Computed values

H-terminated Si(001)-(2×1), band of the Si-H stretch of SiH2 bonded to two Si (4 modes per cell) at the reacting site before the step H* + H* → H2(g) (with both atoms from the first of two neighbouring top atoms that aren't dimerised (SiH-H and SiH-H); each site atom also has an outer H), cell area 2.4 nm² by rev-vdW-DF2 → intensity-weighted mean harmonic frequency 2102 cm⁻¹
α-quartz SiO2 [No. 154], hydrogen at an interstitial site neighboring substitutional arsenic on the silicon site, charge 0, C1 symmetry, local vibrational mode: the 3rd highest of 4, in a phonon gap by r2SCAN (remark: its lab check passed, but had no case like this) → harmonic frequency 920 cm⁻¹, ω_harm (defect H → D) 916 cm⁻¹